Σ5 (310)[001] symmetric tilt grain boundary of Cu3Au-type Al3Sc with substitutional Mn on Sc sites (0.95 solute atoms per nm²) was studied in RPBE (remark: not checked against measurements), where its segregation energy relative to the equivalent site in bulk Al3Sc (negative if bound), most stable site equals -0.35 eV.